Ta solute in Mo at 650 K; DFT (r2SCAN); ΔG_seg at grain boundaries: -0.057 eV; E_seg,min: -0.240 eV; solute misfit volume: 2.029 Å³